interstitial C at the coincidence interface of B20 CoSi(001) with bcc Ta(110) (one solute atom per 1.15 nm², matched at 6:15 surface cells, rotated by 1°, Ta strained by 2.7% and -3.2%) was studied in r²SCAN (remark: not checked against measurements; an idealized interface, with no sites tried inside the Ta; the host has moments that may be an artifact; the interface was relaxed in a higher electronic state; the conductor would break within itself first), where its E_seg^FS, interstitial solute from bulk CoSi to the CoSi fracture surface (negative = bound) equals -2.76 eV. interstitial C at the coincidence interface of B20 CoSi(001) with Ti-terminated TiN(111) (one solute atom per 1.15 nm², matched at 6:15 surface cells, rotated by 0°, TiN strained by 1.5% and -2.4%) was studied in r²SCAN (remark: not checked against measurements; an idealized interface, with no sites tried inside the TiN; the host has moments that may be an artifact; the interface was relaxed in a higher electronic state; the conductor would break within itself first), where its E_seg^FS, interstitial solute from bulk CoSi to the CoSi fracture surface (negative = bound) equals -2.77 eV.